Computed values

GaPtMg in P6$_{3}$/mmc, no. 194; WC (remark: doubtful: it includes the strain energy of another functional's geometry); energy relative to the I4mm phase -65.88 meV/atom
AuSnBi in F-43m; r²SCAN (remark: doubtful: it includes the strain energy of another functional's geometry); energy relative to the I4mm phase -88.22 meV/atom